Computed values

Q: What does r²SCAN+rVV10 give for amorphous La0.48Hf0.44Zr0.08O1.76 (remark: a learned potential made the glass)?
A: The density ρ is 7.46 g/cm3.

Q: What does r²SCAN+rVV10 give for amorphous In0.69Ge0.17Al0.14O1.585 (remark: a learned potential made the glass)?
A: The density ρ is 6.013 g/cm3, the modulus of elasticity is 106.694 GPa, the avg. CN of cations is 5.233, the avg. bond length is 2.057 Å and the formation energy is -1.973 eV per atom.

Q: What does r²SCAN+rVV10 give for amorphous Zr0.39Al0.37Hf0.24O1.815 (remark: a learned potential made the glass)?
A: The density ρ is 5.828 g/cm3, the modulus of elasticity is 133.969 GPa, the avg. CN of cations is 5.829, the avg. bond length is 2.030 Å and the formation energy is -3.515 eV per atom.

Q: What does r²SCAN+rVV10 give for amorphous Ga0.36Sn0.35Zn0.29O1.53 (remark: a learned potential made the glass)?
A: The density ρ is 5.880 g/cm3, the modulus of elasticity is 111.828 GPa, the avg. CN of cations is 4.932, the avg. bond length is 1.989 Å and the formation energy is -1.804 eV per atom.